DFT results

| Compound | Case | Theory | Remark | ⁶⁹Ga nuclear quadrupole coupling eQV_zz/h [MHz] | ∫(ρ↑ − ρ↓) dV over the atom's Voronoi cell [electrons] |
|---|---|---|---|---|---|
| wurtzite GaN | Nᵢ–Sc(Ga) complex, charge 0, spin 1/2, about C1 symmetry, nucleus: Ga with 4 N at 1.91 to 1.96 Å, 4.39 Å from the atom with the most spin | PBEsol on HSE06 geometries | - | 7.31 | 0.003 |
| β-Ga₂O₃ | V(O)–In(Ga) complex, charge +1, spin 1/2, on the Ga site with 4 O at a mean 1.84 Å and the O site with 3 Ga at a mean 1.91 Å, about Cs symmetry, nucleus: Ga with 6 O at 1.92 to 2.08 Å, 3.53 Å from the atom with the most spin, mean of 2 alike | DD-PBE0 on HSE06 geometries | this charge is never the stable one | 12.6 | 0.002 |